Q: What does HSE06 give for neutral V(Sb) (site 1 of 3) in triclinic InGa6As4Sb3 in #1 (28-atom supercell)?
A: The calculated HOMO-LUMO energy gap ΔE_HL is 0.000 eV.

Q: What does HSE06 give for P substituting for Si (site 1 of 5) in Ti3Si5C8 in P3m1 (20% P) (remark: doubtful: the moment doesn't fit the electron count, so bands are partly filled on this k-mesh)?
A: The calculated HOMO-LUMO energy gap ΔE_HL is 0.000 eV, the total spin moment per cell is 0.520 μ_B and the maximum site-projected spin moment is 0.183 μ_B.